Computed values

compound, system, functional, remark, result
Ru(MeCp) adsorbed on Ru(0001), -, optB88-vdW//rev-vdW-DF2, the same calculation in rev-vdW-DF2 missed its lab check, "formation energy with Ru(s), CH4(g) and H2(g) as reference states 5.25 eV"
oxygen interstitial in a-InGaZnO4, "at a site where it rests at charge 0 as a peroxide ion, with O bonded to Zn at 1.94 Å, In at 2.19 Å, and O bonded to In at 2.16 Å, In at 2.20 Å, In at 2.30 Å, Fermi level at the conduction band minimum, against ½O2", DD-PBE0, "a learned potential made the glass; not checked against measurements, and a related check on crystals missed; one site in one model", E^f (q = 0) 0.74 eV; E^f (q = -2) -1.52 eV
Ir(cyclo[C(CHCH3)CHCHCHCH]) adsorbed on Ir(111) precovered with 5.8 O per nm², 1.03 nm² cell, rev-vdW-DF2, this method missed its lab check on clean surfaces, "formation energy with Ir(s), CH4(g) and H2(g) as reference states 6.95 eV; coverage-induced change in adsorption energy from the clean surface (positive if weaker) 0.49 eV"
SiOC(CF3)(CHC(CF3)(O)) adsorbed on Rh(111), -, r2SCAN+rVV10//rev-vdW-DF2, the same calculation in rev-vdW-DF2 missed its lab check; the slab's lower magnetic state isn't used, "formation energy referenced to gas-phase H2O, CH4, SiH4, HF and H2 6.67 eV"
OH on O-precovered Mo(110) (15.2 O/nm²), 1.12 nm² cell, rev-vdW-DF2, this method missed its lab check on clean surfaces; the surface itself rearranges, ΔE_form (ref. H2O(g) and H2(g)) -0.17 eV; coverage-induced change in adsorption energy from the clean surface (positive if weaker) 1.25 eV
interstitial molecular O2 in amorphous gallium zinc oxide (Ga:Zn = 1:2), "at a site beside a void where it rests at charge 0 as a triplet O2 molecule, with O bonded to no metal, and O bonded to no metal, Fermi level at the conduction band minimum, against O2 gas", DFT-HSE06, "a learned potential made the glass; not checked against measurements, and a related check on crystals missed; without dispersion; one site in one model; includes a lasting rearrangement of the glass", E^f (q = -2) -1.15 eV
SiH3SiHSiH3 adsorbed on the Si-terminated CoSi2(111) surface precovered with 16.1 Si atoms/nm², 1.12 nm² cell, rev-vdW-DF2, this method missed its lab check on clean surfaces, ΔE_form (ref. SiH4(g) and H2(g)) -0.92 eV
F on O's site in amorphous Ga-Zn oxide (Ga:Zn = 1:5), "at an O site originally bonded to Zn at 1.96 Å, Zn at 2.00 Å, Zn at 2.02 Å, Zn at 2.03 Å, Fermi level at the conduction band minimum, against ½F2 and ½O2", DFT-HSE06, "a learned potential made the glass; not checked against measurements; one site in one model; the ion has left its site, so it's more like an interstitial near a neutral vacancy", E^f (q = -1) 0.62 eV
"CCN(ads) on Si-terminated WSi2(112), tetragonal phase", -, optB88-vdW//rev-vdW-DF2, the same calculation in rev-vdW-DF2 missed its lab check, E_f [CH4(g)/NH3(g)/H2(g) reference] 3.48 eV
F on O's site in amorphous In-Ga-Zn oxide (In:Ga:Zn = 5:1:3), "at an O site originally bonded to Zn at 1.91 Å, Zn at 1.98 Å, In at 2.16 Å, In at 2.23 Å, Fermi level at the conduction band minimum, against ½F2 and ½O2", DFT-r2SCAN, a learned potential made the glass; not checked against measurements; one site in one model; in a larger cell the conduction band may take its electrons, E^f (q = -1) 2.58 eV
SiCl2OH adsorbed on Mo/Si-terminated tetragonal MoSi2(110), -, r2SCAN+rVV10//rev-vdW-DF2, "the same calculation in rev-vdW-DF2 missed its lab check; some starts fell apart, so it may be short-lived", formation energy w.r.t. H2O(g) + SiH4(g) + HCl(g) + H2(g) -3.97 eV
SiCl/Co(0001) adsorption system, -, optB88-vdW//rev-vdW-DF2, "the same calculation in rev-vdW-DF2 missed its lab check; some starts fell apart, so it may be short-lived", E_f [SiH4(g)/HCl(g)/H2(g) reference] -1.94 eV